Simulation summary

Formula  Space group  Functional  Surface energy [J/m²]
ordered Ba0.2Sr0.8O (10-17)  R-3m, rhombohedral  r2SCAN  0.66
monoclinic LiO2Y (10-1)  P21/c, monoclinic  r2SCAN  0.82